{"formula": "RbKRhF6", "sg": "P3m1", "xc": "r2SCAN meta-GGA", "number of 4p electrons per rubidium atom in filled states": 6.0, "centroid of the occupied Rb 4p PDOS (E_VBM = 0) [eV]": -8.35, "number of 3p electrons per potassium atom in filled states": 6.0, "centroid of the occupied K 3p PDOS (E_VBM = 0) [eV]": -11.45, "number of 4d electrons per rhodium atom in filled states": 6.6, "centroid of the occupied Rh 4d PDOS (E_VBM = 0) [eV]": -3.34}